Computed values

[r²SCAN with independent particles and G0W0's gap, where absorption reaches 1 per μm] BaSrAsI (space group R3m, rhombohedral), gap: G0W0, wavelength: 450, thickness: 500 (remark: by direct transitions alone, 0.06 eV above the indirect gap): photon energy at α = 1 × 10⁴ cm⁻¹ = 2.65 eV